DFT results

## Ti5MoCo4 in P4/mmm, tetragonal, -1.5% equibiaxial strain in (110)
r2SCAN+rVV10 results
theoretical band gap E_g: 0.00 eV

## TaCu5Al4 in P4/mmm, tetragonal
HSEsol results
theoretical band gap E_g: 0.00 eV